Within DD-PBE0 on HSE06 geometries, Al on Zr's site next to Cl on O's site in monoclinic ZrO2 in P21/c (charge -1, spin 1/2, on the O site with 3 Zr at a mean 2.09 Å, about C1 symmetry, nucleus: Zr with 7 O at 2.05 to 2.31 Å, 5.65 Å from the atom with the most spin) (remark: not checked against measurements) is found to have a ⁹¹Zr quadrupole coupling constant CQ of -25.9 MHz.
Within r²SCAN, B-site Mg neighboring B-site C in hexagonal BN (0 charge state, lattice parameters fixed at experimental values) is found to have a B Bader charge (one atom, 3.0 Å from the defect center) of 2.21 e, a N Bader charge (one atom, 3.0 Å from the defect center) of -1.86 e, a N Bader charge (one atom, 3.1 Å from the defect center) of -2.27 e, a B Bader charge (one atom, 3.1 Å from the defect center) of 2.22 e, a B Bader charge (one atom, 3.4 Å from the defect center) of 2.22 e and a B Bader charge (mean of 2 atoms, 3.7 Å from defect centre) of 2.21 e.
A Cl atom (in AlCl2; bonded to Al, and to Cu of the surface) of the adsorbed product of the step AlCl3 → AlCl2* + Cl* on bare Cu(111) slab (areal coverage of 1.14 per square nanometer) was studied in r2SCAN ΔSCF on r2SCAN+rVV10 geometries (remark: its lab check passed, but had no case like this; the product may have lower forms), where its BE(Cl 2p3/2) relative to the Fermi edge with single-line experimental calibration equals 198.51 eV.
Within rev-vdW-DF2//r2SCAN+rVV10, the removal of one surface atom as IrF6(g) on Ir(111) precovered with 0.25 ML O at fcc hollow sites in a (2×2) arrangement, plus 15.7 adsorbed F per nm² (1.02 nm² slab cell) (remark: not checked against measurements; a rebuilt layer, which a real surface needn't reach; an upper bound) is found to have a removal energy at the easiest site found, with any ligands taken from the surface of 2.61 eV.
Mn on Hf's site in HfSiO4 in I41/amd (net spin 5 μB at charge +2 and 4 μB at charge +1) was studied in DD-r2SCAN (remark: the spin is unsure), where its offset ΔQ of the potential energy curve minima for charge states +2 and +1 equals 5.12 amu^½ Å and its ΔR_max between charge states +2 and +1 equals 0.78 Å.
an M-phase (P21/c) Hf0.5Zr0.5O2 (010) film with 6 layers of metal ions and vacuum on both sides (alternating Hf and Zr planes, +3% biaxial strain, clean surfaces) was studied in LDA on r2SCAN+rVV10 geometries (remark: not checked against measurements), where its absolute value of the vacuum-level discontinuity across the film equals 0.02 eV.
An In atom (bonded to 6 O; to 5 O without the defect; 3.36 Å from the defect) at an O vacancy with one H 3.7 Å away (charge -1; as H on metal; the missing O was bonded to 1 In and 2 Zn; the metals nearest to the vacant site are Zn at 1.7 Å, In at 1.8 Å, Zn at 1.8 Å, Zn at 3.0 Å and In at 3.4 Å) in amorphous indium-zinc oxide (2:1 In:Zn) was studied in r²SCAN (remark: not checked against measurements; a learned potential made the glass; it may ionize in a larger cell; metals trap two of the electrons, and in HSE06 such forms are almost never as stable as charge +1; without the cell's charged background, about 0.2 eV higher per unit of positive charge; with the core hole its sign may differ), where its initial-state In 1s binding energy relative to the average for indium in the defect-free film equals 0.10 eV and its initial-state In 1s core-level binding energy shift relative to the same atom in the defect-free structure equals -0.32 eV.
An O atom (neighbours Ga at 1.85 Å (which has 4 O), In at 2.14 Å (5 O), In at 2.32 Å (6 O), In at 2.33 Å (6 O)) in amorphous In-Ga oxide (In:Ga = 2:1) (defect-free, quenched sample 6, 1 eV broadening, energy scale calibrated to ZnO's measured peak) was studied in LAK with a full core hole on r2SCAN geometries (remark: such values missed their lab check; a learned potential made the glass), where its E_onset (O K-edge, σ = 0.25 Mb) equals 531.98 eV, its O K-edge absorption centroid position in the 528–548 eV window equals 538.46 eV, its 1st peak energy in O K-XANES (of 2 peaks) equals 533.4 eV and its photon energy of O K-edge absorption peak 2 of 2 equals 538.8 eV.
Within rev-vdW-DF2//r2SCAN+rVV10, the etch step (*O)SiF3 + HF(g) + H2O(g) → *OH + H2O(g) + SiF4(g) (HF breaking the last Si-O back bond, with H2O as the proton's relay; once the site has reacted with 1 HF) on amorphous SiO2 surface with 4.1 fluorine atoms per square nanometer (reacting Si initially has nearest neighbors F at 1.56, 1.57 and 1.57 Å and O at 1.61 Å and loses its bond to the one at 1.61 Å, 1.45 nm² cell) (remark: not checked against measurements; one patch of a glass that a learned potential made; one site of one small amorphous model; the surface is metastable, as it has a lower form) is found to have a co-adsorption energy of the two reactant molecules (negative if bound) of -0.90 eV, an energy of reaction for infinitely separated reactants and products of -0.24 eV, a ΔEr for the most favorable site identified (isolated reactants → isolated products) of -0.30 eV, a reaction energy from separated reactants to adsorbed products of -1.11 eV and a combined desorption energy of the two volatile products of 0.88 eV.
O-site N neighboring O-site N in baddeleyite-type HfO2 (at O sites with 3 Hf neighbors (average 2.08 Å) and 3 Hf neighbors (average 2.08 Å), spin moment 1 μB in the +1 charge state and 0 μB in the 0 charge state) was studied in DD-r2SCAN (remark: it has rearranged away from the named sites; one charge is never the lowest (negative U); the host also self-traps holes; such values missed their lab check), where its photoluminescence linewidth at 0 K for recombination of a valence-band hole with the defect in charge state 0 equals 0.55 eV.
Within HSE06 ΔSCF on r2SCAN+rVV10 geometries, an F atom (bonded to Ta; F-Ta 1.84 Å) of intact adsorbed TaF5 on Si(111) surface with each outermost Si atom capped by one H atom (areal coverage of 0.87 per square nanometer) (remark: not checked against measurements) is found to have a F 1s CLS relative to gas-phase TaF5 (F bonded to Ta, averaged over 5 atoms) of -1.49 eV.
HfS2 in No. 164 (1T polytype, pulled in tension in the [2-1-10] direction, other stresses relaxed) was studied in optB88-vdW (remark: the same calculation in r2SCAN+rVV10 missed its lab check; in r2SCAN+rVV10 an instability sets in before the peak), where its ideal tensile strength (first maximum of the true stress) equals 18.6 GPa.
Within DD-PBE0 on HSE06 geometries, Al-site Zn neighboring O-site C in alpha-Al2O3 (charge -1, spin 1, about C1 symmetry, nucleus: Al with 5 O at 1.86 to 1.99 Å and 1 C at 1.94 Å, 1.94 Å from the atom with the most spin) is found to have a ²⁷Al nuclear quadrupole coupling constant (NQCC) of -9.29 MHz and an atomic spin population (Voronoi partitioning) of 0.053 electrons.
WS2 in No. 194 (2H polytype, [0001] uniaxial tension, all other stress components zero) was studied in r2SCAN+rVV10, where its deformation energy ΔE at 1% strain in tension equals 0.2 meV/atom, its deformation energy ΔE at 2.5% strain in tension equals 1.4 meV/atom, its deformation energy ΔE at 5% strain in tension equals 5.0 meV/atom, its deformation energy ΔE at 7.5% strain in tension equals 9.6 meV/atom, its deformation energy ΔE at 8.8% strain in tension equals 12.1 meV/atom and its deformation energy ΔE at 10% strain in tension equals 14.6 meV/atom.
Ce on In's site in InAl7N8 in Cm (an ordered alloy) was studied in r²SCAN (remark: this charge state isn't settled), where its nearest-neighbor Ce-N distance (charge state +2) equals 2.13 Å and its cerium displacement from the lattice site in the +2 charge state equals 0.19 Å.
an isolated Na adatom on single-layer MoTe2 was studied in rev-vdW-DF2 (remark: the same calculation in r2SCAN+rVV10 missed its lab check on barriers), where its minimum activation energy for surface diffusion by hopping equals 0.066 eV.